First-principles data

With HSE06, we obtain for a Li dopant on a Ga site in zinc blende GaP (charge -1, spin 1/2, about C3v symmetry, nucleus: P with 4 Ga at 2.36 to 2.38 Å, 3.75 Å from the atom with the most spin, mean of 3 alike) (remark: the isotropic part lacks core polarization) an isotropic hfcc a(³¹P) of 27.2 MHz and an axial hyperfine parameter b of phosphorus-31 (with A∥ = a + 2b) of 21.4 MHz.